DFT results

monoclinic InSbSeS2 [P2_1/m, No. 11] by r2SCAN+rVV10 -> conduction-band effective mass 0.34 m_0
orthorhombic Na2GeBr4 [Pbam, No. 55] by r2SCAN+rVV10 -> conduction-band effective mass 0.59 m_0
elpasolite Cs2NaErBr6 by r2SCAN+rVV10 -> conduction-band effective mass 1.50 m_0
trigonal PrSiBO5 [P3_1, No. 144] by r2SCAN -> conduction-band effective mass 3.40 m_0
triclinic KUI2Br8 [P-1, No. 2] by r2SCAN+rVV10 -> conduction-band effective mass 3.80 m_0
monoclinic Ni3TeO6 [P2_1/c, No. 14] by r2SCAN+U -> conduction-band effective mass 0.38 m_0
triclinic Bi2Au5F21 [P-1, No. 2] by r2SCAN -> conduction-band effective mass 2.60 m_0
orthorhombic Ho2Se3 [Fddd, No. 70] by r2SCAN+rVV10 -> conduction-band effective mass 0.38 m_0
CsNp(AsO4)2 [P-3] by r2SCAN -> conduction-band effective mass 6.50 m_0
trigonal Fr3NdSb2O6 [P-3m1, No. 164] by r2SCAN -> conduction-band effective mass 1.70 m_0
Sr2PuHfO6 [C2/m] by r2SCAN -> conduction-band effective mass 6.30 m_0
tetragonal CuMgRhF6 [P4_2nm, No. 102] by r2SCAN -> conduction-band effective mass 3.80 m_0
tetragonal Rb2NbBr2Cl4 [I4/mmm, No. 139] by r2SCAN+rVV10 -> conduction-band effective mass 2.10 m_0
monoclinic Ca3Ce2ZrN6 [C2/m, No. 12] by r2SCAN -> conduction-band effective mass 5.70 m_0
tetragonal PmCmV2O8 [I-4m2, No. 119] by r2SCAN -> conduction-band effective mass 1.10 m_0
monoclinic ZnTiSb2O6 [Pm, No. 6] by r2SCAN -> conduction-band effective mass 3.90 m_0